First-principles data

With hybrid DFT (HSE06), we obtain for As2Te2Se (space group No. 166) a calculated band gap of 0.8 eV. Experimentally, As2Te2Se (amorphous) has an optical gap of 0.83 eV (298 K, glass; edge at 15% transmission, 0.178 cm thick (absorption about 8 cm-1), optical transmission).
Calculations on MnFe (space group No. 129) with DFT (r2SCAN) yield a shear modulus of 65 GPa and a tensile modulus of 157 GPa.
Calculations on Mg11V5O16 (space group No. 166) with r2SCAN+U yield a mean atomic volume of 10 A^3/atom.
With r2SCAN+U, we obtain for Fe23O32 (space group No. 115) a largest local moment of 4.00 Bohr magnetons, a net magnetization of 0.96 T and an energy advantage of parallel spin alignment over the best alternative arrangement of -124 meV per magnetic atom.
Calculations on CuZnVO4 (space group R3) with r2SCAN+U+rVV10 yield a mass density of 4.31 g/cc and a decomposition energy (negative if stable) of 22 meV per atom.
Calculations on Cd2BeO3 (space group No. 4) with DFT (r2SCAN) yield a total magnetic moment per atom of 0.0 μB per atom.
Calculations on Ta5Sn4 (space group No. 83) with DFT (r2SCAN) yield a formation energy from the elements of 0.2 eV/atom.
With r2SCAN+rVV10, we obtain for NaCo2InIr2S8 (space group No. 2) a formation energy from the elements of -0.5 eV/atom.
With r2SCAN+rVV10, we obtain for ZrNbFe2Ru2Sn2 (space group No. 115) a mass density of 9.65 g/cc, a decomposition energy (negative if stable) of 118 meV per atom, an E_coh of 5.64 eV/atom and a DOS at E_F of 0.51 per eV per atom.
Calculations on Ba3Zn3N4 (space group No. 59) with DFT (r2SCAN) yield a largest local moment of 0.28 Bohr magnetons, a net magnetization of 0.00 T and a magnitude of the spin polarisation P at the Fermi energy of 0.00 %.
With DFT (r2SCAN), we obtain for Fe3Ni2N (space group C2/m) a mass density of 7.84 g/cc, a decomposition energy (negative if stable) of 113 meV per atom, an E_coh of 4.69 eV/atom and a DOS at E_F of 0.71 per eV per atom.
With DFT (r2SCAN), we obtain for YPO4 (space group P-62m) a formation energy from the elements of -2.9 eV/atom.
Calculations on the (11-20) surface of ScNi3H (space group P63/mmc) (no spin) with DFT (r2SCAN) yield an E_vac − E_F of 3.6 eV.
Calculations on Ni2P2O6·10H2O (space group No. 8) with r2SCAN+rVV10 yield a total magnetic moment per atom of 0.0 μB per atom.
With DFT (r2SCAN), we obtain for the (110) surface of MgPt (space group P213) a surface energy of 1.4 J m⁻².
With DFT (r2SCAN), we obtain for the (100) surface of Mn2Fe5 (space group P-1) a surface energy of 2.2 J m⁻².
With DFT (r2SCAN), we obtain for NaLiCuOF2 (space group No. 14) a mean atomic volume of 11 A^3/atom.
Calculations on the (103) face of Ba2Sb (space group No. 139) with r2SCAN+rVV10 yield a surface energy of 0.5 J m⁻².
Calculations on Fe3NS2 (space group No. 5) (double counting: fixed, bands: pbesol, kelvin: 600) with PBEsol+DMFT at 600 K with a fixed double counting, paramagnetic yield a calculated paramagnetic-phase band gap from dynamical mean-field theory of 0.0 eV, a maximum single-axis long-lived local moment of the paramagnetic phase from DMFT of 2.59 Bohr magnetons and a maximum DMFT instantaneous local moment √⟨m_z²⟩ of 2.91 Bohr magnetons.
With r2SCAN+U+rVV10, we obtain for CoWO4(CO2) (space group No. 12) a mass density of 4.82 g/cc, a decomposition energy (negative if stable) of 332 meV per atom and a DOS at E_F of 0.05 per eV per atom.
With DFT (r2SCAN), we obtain for Pd3H2 (space group No. 71) a formation energy from the elements of -0.1 eV/atom.
Calculations on ZnSO3·5H2O (space group No. 1) with r2SCAN+rVV10 yield a mean atomic volume of 8 A^3/atom.
Calculations on TiVSiO5 (space group C2/c) with r2SCAN+U yield a total magnetic moment per atom of 0.0 μB per atom.
Calculations on LiNi3O6 (space group No. 12) with r2SCAN+U+rVV10 yield a mass density of 4.77 g/cc and a decomposition energy (negative if stable) of 74 meV per atom.
Calculations on vacancy-ordered double perovskite Rb2ZrI6 (space group No. 225) with r2SCAN+rVV10 yield a shear modulus of 7 GPa and a tensile modulus of 19 GPa.
With r2SCAN+U+rVV10, we obtain for NiMn2O6 (space group No. 162) a shear modulus of 50 GPa and a tensile modulus of 123 GPa.
Calculations on Mo5B3 (space group No. 140) with DFT (r2SCAN) yield a shear modulus of 178 GPa and a tensile modulus of 448 GPa.
Calculations on LiCa2CuNi6O16 (space group No. 1) with r2SCAN+U yield a mean atomic volume of 12 A^3/atom.
With DFT (r2SCAN), we obtain for PtHfIrO6 (space group No. 31) a mean atomic volume of 11 A^3/atom.
Calculations on Ca2ZrS4 (space group No. 65) with AFQMC on cohesion (with the RPA's size correction) yield an auxiliary-field QMC cohesive energy E_coh of 5.28 eV/atom and a correlation share of E_coh of 30 %.
With DFT (r2SCAN), we obtain for Mn3C (space group No. 182) a K_0 of 84 GPa.
With DFT (r2SCAN), we obtain for CaCdVO3Te (space group No. 4) a mass density of 4.45 g/cc, a decomposition energy (negative if stable) of 173 meV per atom, an E_coh of 4.81 eV/atom and a DOS at E_F of 0.27 per eV per atom.